indium gallium oxide (amorphous, 1 In per 5 Ga), O atom (bonded to 3 Ga; 2.72 Å from the defect) at interstitial H (charge -1; as H on metal; nearest metals Ga at 1.5 Å, Ga at 2.2 Å, Ga at 2.6 Å, Ga at 3.2 Å and Ga at 3.3 Å); HSE06 on r2SCAN geometries (remark: such values missed their lab check; a learned potential made the glass; usually not the lowest form at this charge); C_Q(¹⁷O): 5.00 MHz
indium zinc oxide (amorphous, 2 In per 1 Zn), O atom (bonded to 3 In; 1.61 Å from the defect) at interstitial H (charge +1; as a hydroxyl; nearest metals In at 2.6 Å, In at 2.7 Å, In at 2.8 Å, In at 2.9 Å and In at 3.0 Å); LAK on r2SCAN geometries (remark: such values missed their lab check; a learned potential made the glass); C_Q(¹⁷O): -4.35 MHz
amorphous In2O3, O atom (of a hydroxyl; neighbours In at 2.21 Å (which has 6 O), In at 2.24 Å (6 O), In at 2.25 Å (6 O); H at 0.969 Å; 0.97 Å from the defect) at two interstitial H from a split H2 (charge 0; as one H on metal and a hydroxyl; the metals nearest to either H are In at 1.7 Å, In at 2.7 Å, In at 2.8 Å, In at 2.9 Å and In at 3.2 Å); LAK on r2SCAN geometries (remark: such values missed their lab check; a learned potential made the glass; includes a lasting rearrangement of the glass); C_Q(¹⁷O): -6.09 MHz; asymmetry parameter η of the electric field gradient tensor: 0.12
indium gallium oxide (amorphous, 2 In per 1 Ga), O atom (bonded to 4 In; 3.64 Å from the defect) at interstitial H (charge -1; as a hydroxyl; nearest metals In at 2.6 Å, In at 2.6 Å, Ga at 2.8 Å, Ga at 2.9 Å and In at 2.9 Å); LAK on r2SCAN geometries (remark: such values missed their lab check; a learned potential made the glass; it may ionize in a larger cell; metals trap two of the electrons, and in HSE06 such forms are almost never as stable as charge +1; includes a lasting rearrangement of the glass); C_Q(¹⁷O): -1.51 MHz
indium gallium oxide (amorphous, 1 In per 1 Ga), O atom (bonded to 1 In and 2 Ga at 1.87 to 2.18 Å), undefected host, quenched structure no. 7; HSE06 on r2SCAN geometries (remark: such values missed their lab check; a learned potential made the glass; the sign means little, as η is near 1); C_Q(¹⁷O): 4.61 MHz
amorphous oxide with a metal composition of In:Ga:Zn = 3:1:1, O atom (bonded to 2 In and 1 Ga; 2.52 Å from the defect) at an O vacancy holding two H (charge +2; as one H on metal and a hydroxyl; the missing O was bonded to 4 In; nearest metals In at 2.1 Å, In at 2.5 Å, In at 2.6 Å, In at 3.1 Å and In at 3.7 Å); HSE06 on r2SCAN geometries (remark: such values missed their lab check; a learned potential made the glass); C_Q(¹⁷O): 5.75 MHz
gallium zinc oxide (amorphous, 5 Ga per 1 Zn), O atom (bonded to 2 Ga and 1 Zn; 2.58 Å from the defect) at an O vacancy (charge 0; the missing O was bonded to 3 Ga; nearest metals Ga at 1.4 Å, Ga at 1.6 Å, Ga at 2.0 Å, Ga at 2.8 Å and Zn at 3.1 Å); DFT (r2SCAN) (remark: such values missed their lab check; a learned potential made the glass); C_Q(¹⁷O): 4.60 MHz; asymmetry parameter η of the electric field gradient tensor: 0.34
amorphous InGaZnO4 cooled from the melt at 3 K/ps, O atom (bonded to 2 Ga and 1 Zn; 2.94 Å from the defect) at an O vacancy holding one H (charge +1; as H on metal; the missing O was bonded to 1 In, 1 Ga and 1 Zn; nearest metals Zn at 1.8 Å, In at 2.0 Å, Ga at 2.5 Å, Ga at 3.3 Å and In at 3.7 Å); DFT (r2SCAN) (remark: such values missed their lab check; a learned potential made the glass); C_Q(¹⁷O): -4.70 MHz; asymmetry parameter η of the electric field gradient tensor: 0.74
amorphous In-Ga-Zn oxide (In:Ga:Zn = 5:1:6), O atom (bonded to 2 In and 1 Ga; 3.93 Å from the defect) at an O vacancy with one H 2.7 Å away (charge -1; as H on metal; the missing O was bonded to 1 In, 1 Ga and 1 Zn; the metals nearest to the vacant site are Ga at 1.6 Å, Zn at 1.7 Å, In at 2.3 Å, Zn at 3.2 Å and Zn at 3.7 Å); DFT (r2SCAN) (remark: such values missed their lab check; a learned potential made the glass; it may ionize in a larger cell; metals trap two of the electrons, and in HSE06 such forms are almost never as stable as charge +1); C_Q(¹⁷O): 4.70 MHz; asymmetry parameter η of the electric field gradient tensor: 0.71
amorphous In-Zn oxide (In:Zn = 1:1), O atom (bonded to 2 In and 2 Zn at 1.91 to 2.42 Å), defect-free, quenched sample 7; DFT (r2SCAN) (remark: such values missed their lab check; a learned potential made the glass); C_Q(¹⁷O): 2.55 MHz; asymmetry parameter η of the electric field gradient tensor: 0.85
indium zinc oxide (amorphous, 5 In per 1 Zn), O atom (bonded to 3 In at 2.07 to 2.14 Å), undefected host, quenched structure no. 4; DFT (r2SCAN) (remark: such values missed their lab check; a learned potential made the glass); C_Q(¹⁷O): 5.31 MHz; asymmetry parameter η of the electric field gradient tensor: 0.41
gallium zinc oxide (amorphous, 2 Ga per 1 Zn), O atom (bonded to 2 Ga and 1 Zn; 3.23 Å from the defect) at interstitial H (charge +1; as a hydroxyl; nearest metals Ga at 2.3 Å, Ga at 2.6 Å, Ga at 2.7 Å, Ga at 3.1 Å and Ga at 3.3 Å); LAK on r2SCAN geometries (remark: such values missed their lab check; a learned potential made the glass; includes a lasting rearrangement of the glass); C_Q(¹⁷O): 6.04 MHz
gallium zinc oxide (amorphous, 1 Ga per 5 Zn), O atom (of a hydroxyl; neighbours Zn at 2.04 Å (which has 4 O), Zn at 2.12 Å (5 O), Zn at 2.34 Å (4 O); H at 0.995 Å; 1.0 Å from the defect) at interstitial H (charge -1; as a hydroxyl; nearest metals Zn at 2.3 Å, Zn at 2.4 Å, Zn at 2.5 Å, Ga at 2.5 Å and Zn at 2.7 Å); LAK on r2SCAN geometries (remark: such values missed their lab check; a learned potential made the glass; metals trap two of the electrons, and in HSE06 such forms are almost never as stable as charge +1; includes a lasting rearrangement of the glass; the sign means little, as η is near 1); C_Q(¹⁷O): -3.87 MHz; asymmetry parameter η of the electric field gradient tensor: 0.73
amorphous In-Ga-Zn oxide (In:Ga:Zn = 2:1:2), O atom (bonded to 2 In and 1 Ga; 3.66 Å from the defect) at an O vacancy holding two H (charge +2; as one H on metal and a hydroxyl; the missing O was bonded to 3 In and 1 Zn; nearest metals Zn at 1.9 Å, In at 2.1 Å, In at 2.2 Å, Ga at 3.7 Å and In at 3.8 Å); LAK on r2SCAN geometries (remark: such values missed their lab check; a learned potential made the glass); C_Q(¹⁷O): 4.68 MHz
indium gallium oxide (amorphous, 1 In per 2 Ga), O atom (bonded to 3 In at 2.06 to 2.15 Å), undefected host, quenched structure no. 5; DFT (r2SCAN) (remark: such values missed their lab check; a learned potential made the glass); C_Q(¹⁷O): 3.13 MHz; asymmetry parameter η of the electric field gradient tensor: 0.52
indium zinc oxide (amorphous, 1 In per 3 Zn), O atom (bonded to 3 In and 1 Zn; 3.60 Å from the defect) at an O vacancy holding one H (charge +1; as H on metal; the missing O was bonded to 3 In and 1 Zn; nearest metals In at 2.0 Å, In at 2.3 Å, Zn at 2.6 Å, In at 2.7 Å and In at 3.6 Å); DFT (r2SCAN) (remark: such values missed their lab check; a learned potential made the glass); C_Q(¹⁷O): -1.86 MHz; asymmetry parameter η of the electric field gradient tensor: 0.34
amorphous-phase Ga2O3, O atom (bonded to 3 Ga; 2.43 Å from the defect) at interstitial H (charge +1; as a hydroxyl; nearest metals Ga at 2.4 Å, Ga at 2.4 Å, Ga at 2.5 Å, Ga at 2.5 Å and Ga at 2.6 Å); HSE06 on r2SCAN geometries (remark: such values missed their lab check; a learned potential made the glass); C_Q(¹⁷O): 6.05 MHz
indium zinc oxide (amorphous, 1 In per 5 Zn), O atom (of a hydroxyl; neighbours Zn at 2.03 Å (which has 4 O), Zn at 2.13 Å (5 O), In at 2.19 Å (5 O); H at 1.011 Å; 1.01 Å from the defect) at interstitial H (charge -1; as a hydroxyl; nearest metals Zn at 2.5 Å, Zn at 2.6 Å, Zn at 2.6 Å, Zn at 2.7 Å and In at 2.7 Å); LAK on r2SCAN geometries (remark: such values missed their lab check; a learned potential made the glass; it may ionize in a larger cell; metals trap two of the electrons, and in HSE06 such forms are almost never as stable as charge +1; includes a lasting rearrangement of the glass); C_Q(¹⁷O): -4.09 MHz; asymmetry parameter η of the electric field gradient tensor: 0.62
amorphous oxide with a metal composition of In:Ga:Zn = 10:1:1, O atom (bonded to 3 In at 2.05 to 2.16 Å), undefected host, quenched structure no. 5; HSE06 on r2SCAN geometries (remark: such values missed their lab check; a learned potential made the glass); C_Q(¹⁷O): 5.04 MHz
amorphous In-Ga oxide (In:Ga = 3:1), O atom (bonded to 3 In and 1 Ga; 3.89 Å from the defect) at interstitial H (charge +1; as a hydroxyl; nearest metals In at 2.5 Å, In at 2.7 Å, In at 2.9 Å, In at 3.0 Å and In at 3.1 Å); HSE06 on r2SCAN geometries (remark: such values missed their lab check; a learned potential made the glass); C_Q(¹⁷O): 4.88 MHz
gallium zinc oxide (amorphous, 1 Ga per 2 Zn), O atom (bonded to 1 Ga and 2 Zn; 2.98 Å from the defect) (the higher in coupling of 2 such) at an O vacancy with one H 4.0 Å away (charge -1; as H on metal; the missing O was bonded to 1 Ga and 2 Zn; the metals nearest to the vacant site are Zn at 1.4 Å, Zn at 1.7 Å, Ga at 2.1 Å, Ga at 3.1 Å and Zn at 3.2 Å); DFT (r2SCAN) (remark: such values missed their lab check; a learned potential made the glass; metals trap two of the electrons, and in HSE06 such forms are almost never as stable as charge +1); C_Q(¹⁷O): 4.17 MHz; asymmetry parameter η of the electric field gradient tensor: 0.55
amorphous oxide with a metal composition of In:Ga:Zn = 2:3:1, O atom (bonded to 2 In and 1 Zn; 2.88 Å from the defect) at an O vacancy (charge +2; the missing O was bonded to 2 Ga and 1 Zn; nearest metals Ga at 2.0 Å, Zn at 2.1 Å, Zn at 2.7 Å, Ga at 3.2 Å and Ga at 3.2 Å); LAK on r2SCAN geometries (remark: such values missed their lab check; a learned potential made the glass; includes a lasting rearrangement of the glass); C_Q(¹⁷O): 5.97 MHz
amorphous oxide with a metal composition of In:Ga:Zn = 2:1:3, O atom (bonded to 1 In, 1 Ga and 1 Zn at 1.84 to 2.18 Å), undefected host, quenched structure no. 7; DFT (r2SCAN) (remark: such values missed their lab check; a learned potential made the glass); C_Q(¹⁷O): -4.21 MHz; asymmetry parameter η of the electric field gradient tensor: 0.42
amorphous oxide with a metal composition of In:Ga:Zn = 1:2:1, O atom (bonded to 2 Ga and 1 Zn; 3.42 Å from the defect) at interstitial H (charge +1; as a hydroxyl; nearest metals Ga at 2.4 Å, Zn at 2.6 Å, Ga at 2.7 Å, Ga at 3.3 Å and In at 3.4 Å); HSE06 on r2SCAN geometries (remark: such values missed their lab check; a learned potential made the glass); C_Q(¹⁷O): 5.09 MHz
amorphous oxide with a metal composition of In:Ga:Zn = 1:4:1, O atom (bonded to 1 In, 1 Ga and 2 Zn at 1.85 to 2.41 Å), undefected host, quenched structure no. 4; HSE06 on r2SCAN geometries (remark: such values missed their lab check; a learned potential made the glass); C_Q(¹⁷O): 3.49 MHz
amorphous oxide with a metal composition of In:Ga:Zn = 1:1:2, O atom (bonded to 1 In and 2 Zn at 1.89 to 2.13 Å), undefected host, quenched structure no. 8; DFT (r2SCAN) (remark: such values missed their lab check; a learned potential made the glass); C_Q(¹⁷O): -2.79 MHz; asymmetry parameter η of the electric field gradient tensor: 0.58
indium zinc oxide (amorphous, 1 In per 2 Zn), O atom (bonded to 5 Zn at 2.01 to 2.20 Å), undefected host, quenched structure no. 3; HSE06 on r2SCAN geometries (remark: such values missed their lab check; a learned potential made the glass); C_Q(¹⁷O): 2.61 MHz
amorphous In-Ga-Zn oxide (In:Ga:Zn = 5:1:3), O atom (bonded to 2 In, 1 Ga and 1 Zn; to 1 In, 1 Ga and 1 Zn without the defect; 3.27 Å from the defect) at an O vacancy (charge 0; the missing O was bonded to 2 In and 2 Zn; nearest metals Zn at 1.6 Å, Zn at 1.7 Å, In at 2.0 Å, In at 2.3 Å and Ga at 3.3 Å); HSE06 on r2SCAN geometries (remark: such values missed their lab check; a learned potential made the glass; the structure isn't a minimum in HSE06; the sign means little, as η is near 1); C_Q(¹⁷O): 2.94 MHz
amorphous oxide with a metal composition of In:Ga:Zn = 4:1:1, O atom (bonded to 3 In and 1 Ga; 2.87 Å from the defect) at an O vacancy holding one H (charge +1; as H on metal; the missing O was bonded to 2 In, 1 Ga and 1 Zn; nearest metals Ga at 1.9 Å, In at 2.3 Å, Zn at 2.5 Å, In at 2.7 Å and In at 3.9 Å); HSE06 on r2SCAN geometries (remark: such values missed their lab check; a learned potential made the glass); C_Q(¹⁷O): -5.78 MHz
amorphous oxide with a metal composition of In:Ga:Zn = 3:1:2, O atom (bonded to 4 In; 3.72 Å from the defect) at an O vacancy (charge +2; the missing O was bonded to 1 In, 1 Ga and 1 Zn; nearest metals Zn at 1.8 Å, Ga at 2.0 Å, In at 2.6 Å, In at 3.3 Å and In at 3.4 Å); LAK on r2SCAN geometries (remark: such values missed their lab check; a learned potential made the glass; the structure isn't a minimum in HSE06); C_Q(¹⁷O): 4.73 MHz
amorphous oxide with a metal composition of In:Ga:Zn = 1:3:6, O atom (bonded to 1 Ga and 3 Zn at 1.88 to 2.04 Å), undefected host, quenched structure no. 7; DFT (r2SCAN) (remark: such values missed their lab check; a learned potential made the glass); C_Q(¹⁷O): 2.48 MHz; asymmetry parameter η of the electric field gradient tensor: 0.48
gallium zinc oxide (amorphous, 1 Ga per 1 Zn), O atom (bonded to 2 Ga and 1 Zn at 1.84 to 2.01 Å) (the higher in coupling of 2 such), undefected host, quenched structure no. 8; DFT (r2SCAN) (remark: such values missed their lab check; a learned potential made the glass); C_Q(¹⁷O): 4.76 MHz; asymmetry parameter η of the electric field gradient tensor: 0.51